First-principles data

DFT (LDA) predicts that SnZrS2Se2 (space group C2/m, monoclinic) (remark: doubtful: it includes the strain energy of another functional's geometry) has a ΔH_f of -0.97 eV atom⁻¹.